Calculated properties

| compound | space group | system | method | remark | electron work function [eV] | lab value |
|---|---|---|---|---|---|---|
| ordered Zr0.5Ti0.5Si | - | (100)-oriented slab, around 10 Å in thickness, indices relative to the ordered structure's axes, outermost Zr exchanged for Hf | r²SCAN | - | 3.72 | - |
| TiIrSi2 | P21/m | (010) surface, 4.0 Å film | GGA-PBE | - | 4.84 | - |
| (001) tetragonal tungsten disilicide surface | I4/mmm, no. 139 | thickness t = 11.8 Å | DFT-LDA | - | 4.63 | WSi2 (I4/mmm): work function 4.7 eV (300 K) |
| Sr4As2O | - | (100) film, about 7 Å thick (on the ordered crystal's own axes), with Ca for the outermost Sr | r²SCAN | - | 3.07 | - |
| (110) B1 zinc oxide surface | - | thickness t = 7.6 Å | PBEsol+D3(BJ) | - | 5.03 | ZnO (wurtzite, P63mc): work function 4.5 eV (nominal, varies with doping and surface) |
| vulcanite (copper monotelluride) | - | 2D form, 1L | PBE+D3(BJ) | - | 4.32 | - |
| (100) CaMnSn surface | P4/nmm, no. 129 | thickness t = 8.9 Å | r²SCAN | not the ground state | 3.33 | - |
| W2Mo | C2/m | (100) surface, 19.1 Å film | DFT-LDA | - | 4.34 | - |